Calculated properties

Within r2SCAN + spin-orbit coupling, holes in orthorhombic CuAlHfS4 [Imma] (remark: The undoped crystal's own electrons and holes change the coefficient by 10 μV/K or more up to 10¹⁹ per cm³ at 600 K and up to 10²⁰ at 900 K, and the second set's often at heavier doping and lower temperature too. Those values, of which some even have their sign reversed, hang on the gap, and on giving electrons and holes the same relaxation time. r2SCAN usually makes a gap too narrow. HSE06 gives these bands a gap of 1.08 eV) is found to have a S (300 K, doping 1e+18 cm⁻³) of 554 μV/K, a S (300 K, doping 1e+19 cm⁻³) of 362 μV/K, a S (300 K, doping 1e+20 cm⁻³) of 192 μV/K and a S (300 K, doping 1e+21 cm⁻³) of 56 μV/K.

Within HSE06 + spin-orbit coupling, electron carriers in triclinic AgCN4H4 [P-1] is found to have a S (300 K, doping 1e+18 cm⁻³) of -590 μV/K, a S (300 K, doping 1e+19 cm⁻³) of -393 μV/K, a S (300 K, doping 1e+20 cm⁻³) of -208 μV/K and a S (300 K, doping 1e+21 cm⁻³) of -92 μV/K.

Electrons in SrWON2 [P1] was studied in r2SCAN + spin-orbit coupling (remark: The undoped crystal's own electrons and holes change the coefficient by 10 μV/K or more up to 10¹⁹ per cm³ at 900 K, and the second set's often at heavier doping and lower temperature too. Those values hang on the gap, and on giving electrons and holes the same relaxation time. r2SCAN usually makes a gap too narrow. HSE06 gives these bands a gap of 1.41 eV), where its S (300 K, doping 1e+18 cm⁻³) equals -541 μV/K, its S (300 K, doping 1e+19 cm⁻³) equals -344 μV/K, its S (300 K, doping 1e+20 cm⁻³) equals -161 μV/K and its S (300 K, doping 1e+21 cm⁻³) equals -32 μV/K.

Within HSE06 + spin-orbit coupling, holes in monoclinic Zr2TiSe6 [C2/m] is found to have a S (300 K, doping 1e+18 cm⁻³) of 393 μV/K, a S (300 K, doping 1e+19 cm⁻³) of 214 μV/K, a S (300 K, doping 1e+20 cm⁻³) of 95 μV/K and a S (300 K, doping 1e+21 cm⁻³) of 27 μV/K.